DFT results

Q: What does AM05 give for vanadium on the Ti site in SnB2TiO6 (R-3) (sublattice concentration 1/4)?
A: The net spin moment of the cell is 1 μB and the largest spin moment on one atom is 0.974 μB.

Q: What does HSE06+D3(BJ) give for Zn on the Ga site (Zn_Ga) (site 1 of 6) in Ga2TeS (Cm) (sublattice concentration 1/18) (remark: doubtful)?
A: The net spin moment of the cell is 0.500 μB and the largest spin moment on one atom is 0.081 μB.

Q: What does r2SCAN meta-GGA give for a neutral native Cl interstitial (Cl_i) in FrIBrCl (R3m) (supercell size: 32 atoms)?
A: The net spin moment of the cell is 1 μB and the largest spin moment on one atom is 0.421 μB.

Task: estimate the r2SCAN meta-GGA result for Ag substituting for Cd in CdZnO2 (Pna21) (1 in 8).
Answer: net spin moment of the cell 1 μB and largest spin moment on one atom 0.308 μB

Q: What does PBEsol+D3(BJ) give for a neutral vacancy on the Mg sublattice (V_Mg) (site 2 of 2) in Mg2CdZnO4 (P4/mmm) (supercell size: 32 atoms) (remark: doubtful: the moment doesn't fit the electron count, so bands are partly filled on this k-mesh)?
A: The net spin moment of the cell is 0.669 μB and the largest spin moment on one atom is 0.058 μB.

Q: What does r2SCAN meta-GGA give for Ag on the Cd site (Ag_Cd) (site 2 of 2) in Cd2InAl3O8 (Cm) (sublattice concentration 1/4)?
A: The net spin moment of the cell is 1 μB and the largest spin moment on one atom is 0.311 μB.

Q: What does vdW-DF2 give for Au substituting for Mg in MgCdS2 (P-4m2) (1 in 8)?
A: The net spin moment of the cell is 0.994 μB and the largest spin moment on one atom is 0.290 μB.

Q: What does DFT-LDA give for a neutral vacancy on the Ge sublattice (V_Ge) in GeAl2O4 (Ama2) (supercell size: 42 atoms)?
A: The net spin moment of the cell is 0.000 μB.

Q: What does HSE06 hybrid DFT give for Br on the O site (Br_O) (site 2 of 3) in Ruddlesden–Popper Sr3Ti2O7 (sublattice concentration 1/14) (remark: doubtful)?
A: The net spin moment of the cell is 0.000 μB and the largest spin moment on one atom is 0.000 μB.

Task: estimate the vdW-DF-C09 result for Re substituting for W in ZnWO4 (P2/c) (1 in 4).
Answer: net spin moment of the cell 1 μB and largest spin moment on one atom 0.548 μB

Q: What does DFT (PBEsol) give for Cd on the In site (Cd_In) (site 1 of 2) in ScInO3 (R3) (sublattice concentration 1/8)?
A: The net spin moment of the cell is 1 μB and the largest spin moment on one atom is 0.125 μB.

Task: estimate the r2SCAN meta-GGA result for Fe substituting for Cu in stannite Cu2CdSnS4 (I-42m) (1 in 8).
Answer: net spin moment of the cell 3.074 μB and largest spin moment on one atom 2.898 μB

Q: What does vdW-DF give for a neutral Ga vacancy (site 2 of 3) in Ga5AlN6 (C222) (24-atom cell) (remark: doubtful: the moment doesn't fit the electron count, so bands are partly filled on this k-mesh)?
A: The net spin moment of the cell is 0.883 μB and the largest spin moment on one atom is 0.296 μB.

Q: What does SCAN give for a neutral vacancy on the In sublattice (V_In) (next to 4 P) in In2Al6P5As3 (P3m1) (supercell size: 64 atoms) (remark: doubtful)?
A: The net spin moment of the cell is 1.072 μB.

Q: What does vdW-DF2 give for Hf substituting for Zn in chalcopyrite ZnSiAs2 (I-42d) (25% Hf) (remark: doubtful)?
A: The net spin moment of the cell is 0.242 μB and the largest spin moment on one atom is 0.132 μB.

Task: estimate the DFT (PBEsol) result for Cr substituting for Sn in La2Sn2O7 (Fd-3m) (1 in 8).
Answer: net spin moment of the cell 2 μB and largest spin moment on one atom 1.790 μB